First-principles data

Task: estimate the PBE0@PBE result for a neutral Al-on-Ga antisite in GaAlN2 (P3m1) (under -2% of biaxial strain in the (0001) plane, 36-atom cell).
Answer: calculated largest gap near EF 5.094 eV and calculated energy separation between the highest filled and lowest empty states 5.094 eV